DFT results

We ran r2SCAN on intermetallic La₃Mg₃Ir₂Pt (P-62m) and found that its unscreened Drude plasma energy is 2.65 eV, its smallest principal Drude plasma energy ħω_p is 2.23 eV, its first (lowest) plasmon energy is 11.89 eV, its LSPR quality factor −ε′/ε″ (λ = 633 nm) is 0.10, its percentage of solar radiation absorbed by an opaque slab is 40 % and its luminous transmittance T_lum for a 10 nm thin film is 25 %. We ran r2SCAN shifted to the HSE06 gap on NaPrCr₂O₈ (sodium praseodymium chromium oxide) (I-4m2) and found that its n(E ⊥ c) at 589 nm is 2.09 and its refractive index along the c axis at 589 nm is 2.22. We ran r2SCAN+rVV10 shifted to the HSE06 gap on C₈H₆Mn₂O₆S₃ (P2₁/m) and found that its photon energy at which the direct absorption coefficient reaches 1 μm⁻¹ is 3.78 eV, its calculated absorption onset energy minus bandgap is 0.07 eV, its photon energy at which the direct absorption coefficient reaches 10 μm⁻¹ is 4.45 eV, its direct absorption coefficient at 589 nm is 0.00 per μm and its limiting efficiency of a 0.5-micrometre-thick solar cell based on the direct absorption spectrum is 0.3 %. We ran r2SCAN on Sr₅TaN₅ (strontium tantalum nitride) (Pbcm) and found that its 5d orbital population per Ta atom (occupied states) is 3.0, its occupied Ta 5d band center relative to the valence band maximum is -2.52 eV, its 2p orbital population per N atom (occupied states) is 4.6 and its occupied N 2p band center relative to the valence band maximum is -1.38 eV. When Zr₂N (zirconium nitride) (I4₁/amd) is calculated with r2SCAN, the free-carrier plasma frequency is 3.17 eV, the root-mean-square Fermi velocity is 3.82 ×10⁵ m/s, the product of resistivity and mean free path is 20.5 ×10⁻¹⁶ Ω m², the smallest principal plasma frequency is 3.14 eV, the maximum Drude plasma frequency is 3.23 eV and the ρλ product along the best axis is 19.5 ×10⁻¹⁶ Ω m². When Rb₆GeCl₈ (R-3) is calculated with r2SCAN+rVV10, the ΔE_f is -2.0 eV atom⁻¹. We ran r2SCAN on YPd4Ga2 (P42/mnm) and found that its interband imaginary permittivity ε″ at 3 eV is 11 and its interband imaginary permittivity ε″ at 5 eV is 5.5. When C₁₄H₁₆CuN₆S₂ (Cmc2₁) is calculated with r2SCAN+rVV10, the stiffness coefficient c44 is 6.5 GPa, the stiffness coefficient c55 is 5.4 GPa and the stiffness coefficient c66 is 0.3 GPa. We ran r2SCAN on SrNi₄B (strontium nickel boride) (P6/mmm) and found that its interband imaginary permittivity ε″ at 3 eV is 11 and its interband imaginary permittivity ε″ at 5 eV is 6.1. When Rb2Th2S5 (Cmce) is calculated with r2SCAN+rVV10, the E(VB) − E(VB−1) is 0.00 eV. We ran r2SCAN+rVV10 on ZrK₂GeS₅ (Cmc2₁) and found that its calculated band gap is 1.1 eV. When SrSnBr4 (C2/m) is calculated with r2SCAN+SOC, the magnitude of the valence-band spin splitting is 0.00 meV, the α (VB spin splitting) is 0.00 eV Å, the magnitude of the conduction-band spin splitting is 0.00 meV and the conduction band spin splitting parameter α_c is 0.00 eV Å. When intermetallic CaPd₂In₂ (P2₁/m) is calculated with r2SCAN, the rigidity modulus is 27.0 GPa, the elastic modulus is 72.4 GPa, the Poisson ratio is 0.34, the mass density is 7.39 g/cm^3, the incompressibility K is 73.7 GPa and the universal elastic anisotropy index is 0.69. We ran r2SCAN+U+rVV10 shifted to the HSE06 gap on RbLaCo₂Cl₈ (rubidium lanthanum cobalt chloride) (R-3) and found that its n(E ⊥ c) at 589 nm is 1.76 and its refractive index along the c axis at 589 nm is 1.79. We ran r2SCAN on MoCr2MnAl2 (P4mm) and found that its unscreened Drude plasma energy is 2.43 eV, its smallest principal Drude plasma energy ħω_p is 1.32 eV, its first (lowest) plasmon energy is 19.00 eV, its percentage of solar radiation absorbed by an opaque slab is 47 %, its luminous transmittance T_lum for a 10 nm thin film is 16 % and its width of the hyperbolic region is 0.00 eV. We ran r2SCAN on intermetallic La₃Zn₂Al₉ (Immm) and found that its average QTAIM charge of La is 1.23 e, its average QTAIM charge of Zn is -0.88 e and its average QTAIM charge of Al is -0.21 e. We ran r2SCAN on intermetallic Ti₃Ni₄Ga₂ (P-3m1) and found that its average QTAIM charge of Ti is 1.26 e, its average QTAIM charge of Ni is -0.82 e and its average QTAIM charge of Ga is -0.25 e. When intermetallic Ca₃Pt₂Ga₃ (Cmcm) is calculated with r2SCAN, the real part ε_1 of the complex permittivity for 633 nm light is -3.3 and the imaginary part of the dielectric constant at a wavelength of 633 nm is 11. We ran r2SCAN on intermetallic LaIrPt (Imma) and found that its stiffness coefficient c11 is 269 GPa, its stiffness coefficient c12 is 62.2 GPa, its stiffness coefficient c13 is 176 GPa, its stiffness coefficient c22 is 148 GPa, its stiffness coefficient c23 is 65.1 GPa and its stiffness coefficient c33 is 250 GPa. When CoMgSi₂O₆ (C2/c) is calculated with r2SCAN+U, the Néel temperature is 18 K, the molecular-field ordering temperature is 33 K, the Weiss temperature is 19 K, the magnon bandwidth W is 10 meV, the spin-wave velocity along the fastest direction is 1.0 km/s and the lowest magnon propagation speed is 0.78 km/s. We ran r2SCAN+rVV10 on ordered CoTe₀.₅Se₁.₅ (C2/m) and found that its resistivity–mean free path product along the worst axis is 41.6 ×10⁻¹⁶ Ω m². When C₇H₇MnN₇O (Cc) is calculated with r2SCAN+rVV10, the rigidity modulus is 7.3 GPa, the elastic modulus is 19.2 GPa, the Poisson ratio is 0.32, the mass density is 1.80 g/cm^3, the incompressibility K is 16.4 GPa and the universal elastic anisotropy index is 1.4. When Co2NiPt (I-4m2) is calculated with r2SCAN, the μ_0M_s is 1.23 T and the P(E_F) is -63 %. We ran r2SCAN on intermetallic La₄Pd₅Cu₂ (P2/m) (remark: metallic, and in good metals electrons carry most of the heat) and found that its Pugh ratio (K/G) is 3.41, its longitudinal sound velocity is 3.73 km/s, its transverse sound velocity is 1.71 km/s, its mean sound velocity v_m is 1.93 km/s, its T_Debye is 204 K and its amorphous limit of the lattice thermal conductivity is 0.50 W/(m·K).